Computed values

one additional Rh atom in a densified amorphous SiO2 network, charge state 0, averaged over cells | DFT-r2SCAN (remark: the glass is a bond-switching model) | Bader charge of Rh (at the transition state of migration) 0.13 e | net spin moment (at the transition state of migration) 1 μB | distance from Rh to its nearest atom (at the transition state of migration) 2.27 Å | strain energy of the glass (at the transition state of migration) 0.42 eV